compound & functional & work of separation [J/m²] & shortest distance across [Å] & interface dipole [eV] \\
\hline
SrHfO$_{3}$(001) grown on CuInSe$_{2}$(110) & r2SCAN+rVV10 & 1.10 & 1.96 & -1.08 \\